monoclinic Al2Ni4Y3 (C2/m)
functional: DFT (r2SCAN)
resistivity times mean free path along worst axis: 27.3 ×10⁻¹⁶ Ω m²

rhombohedral MnO12Sc6 (R-3)
functional: r2SCAN+U
electron density of states mass: 0.89 m_e
effective density of conduction states at 300 K: 2.1e+19 per cm³
distance to the next conduction band of its spin: 0.19 eV
distance to the conduction bottom of the other spin: 2.78 eV
hole mass: 4.0 m_e
hole density of states mass: 6.9 m_e

tetragonal Ag8BaZn4 (I4/mmm)
functional: DFT (r2SCAN)
mean Bader basin volume (Ba): 24.2 Å³
mean Bader basin volume (Ag): 19.5 Å³
mean Bader basin volume (Zn): 14.8 Å³

triclinic Cl18HLi6Zr6 (P1)
functional: hybrid DFT (HSE06)
theoretical band gap: 1.0 eV